DFT results

tetragonal NdZnSbO (space group P4/nmm) by PBE (remark: 4f moments left out) -> magnetic moment per atom 0.00 μ_B/atom
trigonal Hf₂CoCuSn₂ (space group P3m1) by r2SCAN -> magnetic moment per atom 0.00 μ_B/atom
orthorhombic K₂LiScSb₂ (space group Ibam) by PBE -> magnetic moment per atom 0.00 μ_B/atom
tetragonal RbCdP (space group I4₁md) by HSEsol -> magnetic moment per atom 0.00 μ_B/atom